First-principles data

At the MACE-MPA-0 (machine-learned potential) level, La2Zn2GeIn (Amm2, No. 38) (remark: doubtful: it relaxed to a cell whose proportions differ from the given one's by over 8%) shows a mean atomic volume of 25.0 Å³/atom.
At the AM05 level, Rb2Mg2PSb (P4mm, No. 99) shows a mean atomic volume of 30.5 Å³/atom.
According to DFT-r2SCAN, Mg4ZnCu3 (P4/mmm, No. 123) has an intrinsic resistivity at 300 K of 5.5 μΩ cm.
At the DFT-PBEsol level, RuPd2NiGe2 (P-4m2) shows a DOS within ~0.4 eV of EF of 0.822 states/eV per atom.
At the PBEsol+D3(BJ) level, NaCaCdAs (F-43m) shows a mean atomic volume of 22.1 Å³/atom.
According to DFT-PBEsol, HgZnSe2 (I-42d, No. 122) has a mean atomic volume of 25.3 Å³/atom.
According to DFT-HSE06, NiZrF6 (Fm-3m, No. 225) (ε_biax = +0.75% in the (001) plane) has a theoretical bandgap energy of 6.30 eV.
At the PBEsol+SOC level, TaMoCo4 (F-43m, No. 216) (in the HfMoCo4 lattice) shows a DOS within ~0.2 eV of EF of 1.784 states/eV per atom, a maximum spin magnetic moment on a single atom of 0.332 μ_B and a maximum absolute local orbital moment of 0.026 μ_B.
According to DFT-PBEsol, C3Si7 (Imm2, No. 44) has a lowest ω_opt(Γ) (< 0 if imaginary) of -603.2 cm^-1.
According to DFT-r2SCAN, V2MoFe (Fm-3m, No. 225) (remark: without LO-TO splitting) has a highest optical phonon frequency at Γ of 274 cm^-1.
According to DFT-PBEsol, MgCdSnS3 (P3m1, No. 156) (ε_biax = +1% in the (11-20) plane) has a lowest ω_opt(Γ) (< 0 if imaginary) of 62.96 cm^-1.
At the DFT-r2SCAN level, rutile GeO2 (+2% [110] uniaxial strain) shows a theoretical minimum direct band gap of 2.401 eV. Measurements on unstrained GeO2 (rutile, P42/mnm) find a band gap of 4.68 eV.
At the MACE-MPA-0+D3(BJ) (machine-learned potential) level, MgGeAs2O8 (C2/m) shows a formation energy per atom of -1.77 eV/atom.
According to r²SCAN+D3(BJ)-ATM, Rb6OTe2 (P-3m1) has an εs of 8.3.
At the DFT-r2SCAN level, Hg8S5Te3 (P3m1, No. 156) shows a calculated density of 7.581 g/cm³, a nearest-neighbor distance averaged over all atoms of 2.645 Å, an a-axis length of 4.361 Å, a unit-cell edge length c of 28.56 Å and a Hg-site bond length averaged over the 4 nearest neighbours of 2.679 Å.
At the RPA@r²SCAN level, NbAu (P4/mmm, No. 123) shows a formation energy per atom of -0.10 eV/atom.